Calculated properties

| compound | space group | system | theory | remark | result |
|---|---|---|---|---|---|
| monoclinic Pt3TaTeSe7 | Pm | - | HSE06+D3(BJ) | - | D(E) averaged from about 0.4 eV below to about 0.4 eV above E_F 0.289 states/eV per atom |
| rhombohedral Ag4Al3 (11-20) | R3m | 4.4 Å film | DFT (LDA) | - | calculated band gap E_g 0.00 eV |
| monoclinic MgSc2CSb | P2/m | B replacing C, 1 in 6 | DFT-PBEsol | - | substitution energy E_sub 0.66 eV |
| trigonal RbHgTlCl6 | P312 | - | DFT-PBEsol | - | VRH shear modulus G 4.28 GPa; VRH-averaged elastic modulus E 11.70 GPa; single-crystal elastic constant C11 29.22 GPa; single-crystal elastic constant C12 18.83 GPa; single-crystal elastic constant C13 10.32 GPa |
| CsNaHgTe2 | C2/m | As substituting for Te, 1 in 12 | r²SCAN+D4 | - | net μ_spin per cell 1 Bohr magnetons; highest spin moment of any atom 0.428 Bohr magnetons |
| orthorhombic Ca2PdPtAu2Al4 | Amm2 | - | DFT-r2SCAN | - | D(E) averaged from about 0.4 eV below to about 0.4 eV above E_F 0.451 states/eV per atom; VRH shear modulus G 24.29 GPa; VRH-averaged elastic modulus E 66.94 GPa; max. Γ phonon freq. (computed cell) 357.4 cm⁻¹; enthalpy of mixing ΔH_mix from the I4mm end members CaPtAuAl2 and CaPdAuAl2 -0.806 meV per atom; Poisson's ratio ν_H in the Hill approximation 0.378 |
| tetragonal TbAgTe2 | P-42_1m | - | DFT (LDA) | not the ground state | highest spin moment of any atom 6.085 Bohr magnetons |
| tetragonal TiIr2In | P4/mmm | - | optB86b-vdW | - | calculated band gap E_g 0.00 eV |
| ilmenite-type ZnGeO3 | R-3 | P substituting for Ge, 1 in 8 | DFT-HSE06 | doubtful: it includes the strain energy of another functional's geometry | substitution energy E_sub 1.61 eV |
| cubic Au4In7Bi | P-43m | neutral In vacancy (site 2 of 3), 24-atom cell | DFT-r2SCAN | - | D(E) averaged from about 0.4 eV below to about 0.4 eV above E_F 0.339 states/eV per atom |
| tetragonal YFe2GeP | I4mm | neutral Y vacancy, 25-atom cell | DFT-HSE06 | doubtful: the average over energy may be far from the value at the Fermi level itself, and can even change the other way | D(E) averaged from about 0.4 eV below to about 0.4 eV above E_F 0.434 states/eV per atom |
| InGaBi2 | I-42d | - | DFT-r2SCAN | - | E_f -0.05 eV/atom |
| wurtzite aluminium nitride | P6_3mc | Na replacing Al, 1 in 24 | DFT-r2SCAN | - | net μ_spin per cell 2 Bohr magnetons; highest spin moment of any atom 0.467 Bohr magnetons |
| tetragonal Sc3Co2Ga | P4/mmm | neutral Sc vacancy (13-fold site), 24-atom cell, from the pure elements | SevenNet-0 (machine-learned potential) | - | defect formation energy 2.49 eV |
| monoclinic CdHg5Se2Te4 | Cm | neutral antisite Hg on the Se sublattice (next to 4 Hg), 36-atom cell, from the pure elements | PET-MAD-S 1.6 (machine-learned potential) | - | defect formation energy 1.54 eV |
| monoclinic WTiO4 (001) | P2_1 | 10.1 Å film | r²SCAN+rVV10 | - | calculated band gap E_g 0.34 eV |